crystal  space group  functional  V/N [Å³/atom]
Co2Ni2Cu4Al7  No. 156  MACE-MPA-0 (machine-learned potential)  14